First-principles data

DFT (r2SCAN) run on Zr2VAl (space group P4/mmm) finished: ε″ (interband, 3 eV) = 22, ε″ (interband, 5 eV) = 7.8
DFT (r2SCAN) run on Hf6CoAs2 (space group P-62m, no. 189) finished: ε″ (interband, 3 eV) = 16, ε″ (interband, 5 eV) = 11
DFT (r2SCAN) run on YRh3Si7 (space group R-3c, no. 167) finished: ε″ (interband, 3 eV) = 23, ε″ (interband, 5 eV) = 16
DFT (r2SCAN) run on Y4PS3 (space group Pm-3m, no. 221) finished: ε″ (interband, 0.5 eV) = 20, ε″ (interband, 0.75 eV) = 3.8, ε″ (interband, 1 eV) = 1.8, ε″ (interband, 1.25 eV) = 1.2, ε″ (interband, 1.5 eV) = 0.94, ε″ (interband, 2 eV) = 0.94
DFT (r2SCAN) run on AuZn2 (space group Cmcm, no. 63) finished: ε″ (interband, 0.5 eV) = 50, ε″ (interband, 0.75 eV) = 32, ε″ (interband, 1 eV) = 29, ε″ (interband, 1.25 eV) = 29, ε″ (interband, 1.5 eV) = 25, ε″ (interband, 2 eV) = 19
r2SCAN+rVV10 run on ikunolite (Bi4S3) finished: ε″ (interband, 3 eV) = 22, ε″ (interband, 5 eV) = 5.9
DFT (r2SCAN) run on Y2NiGa (space group P4/mmm, no. 123) finished: ε″ (interband, 0.5 eV) = 57, ε″ (interband, 0.75 eV) = 43, ε″ (interband, 1 eV) = 29, ε″ (interband, 1.25 eV) = 23, ε″ (interband, 1.5 eV) = 18, ε″ (interband, 2 eV) = 18
DFT (r2SCAN) run on Ti4WIr (space group P-3m1, no. 164) finished: ε″ (interband, 0.5 eV) = 51, ε″ (interband, 0.75 eV) = 51, ε″ (interband, 1 eV) = 45, ε″ (interband, 1.25 eV) = 43, ε″ (interband, 1.5 eV) = 37, ε″ (interband, 2 eV) = 29
DFT (r2SCAN) run on MgAg5Sb (space group P4/mmm) finished: ε″ (interband, 3 eV) = 5.4, ε″ (interband, 5 eV) = 4.0
DFT (r2SCAN) run on RhIn2Sn (space group Cmcm, no. 63) finished: ε″ (interband, 0.5 eV) = 45, ε″ (interband, 0.75 eV) = 53, ε″ (interband, 1 eV) = 55, ε″ (interband, 1.25 eV) = 42, ε″ (interband, 1.5 eV) = 36, ε″ (interband, 2 eV) = 26
DFT (r2SCAN) run on La2CuAuAl6 (space group P4mm) finished: ε″ (interband, 0.5 eV) = 25, ε″ (interband, 0.75 eV) = 54, ε″ (interband, 1 eV) = 36, ε″ (interband, 1.25 eV) = 33, ε″ (interband, 1.5 eV) = 28, ε″ (interband, 2 eV) = 24
DFT (r2SCAN) run on Sc3NiIr2 (space group Cmmm, no. 65) finished: ε″ (interband, 0.5 eV) = 97, ε″ (interband, 0.75 eV) = 46, ε″ (interband, 1 eV) = 32, ε″ (interband, 1.25 eV) = 25, ε″ (interband, 1.5 eV) = 18, ε″ (interband, 2 eV) = 9.8